Within r2SCAN+U, AlIrV2O8 [C2/m] is found to have a net spin moment of 0.00 μB per atom.
Be$_4$O$_7$Zn$_3$ [Cmc2$_1$, no. 36] was studied in a fit to the RPA's screening (on r2SCAN's bands), where its screening parameter equals 1.47 Å⁻¹.
Ca2AcPI4 [P21/m] was studied in r²SCAN, where its net spin moment equals 0.00 μB per atom.
Within r²SCAN, Ge$_3$TiZr$_4$(211) surface [I4/mcm, no. 140] is found to have a surface energy σ of 1.84 J/m^2.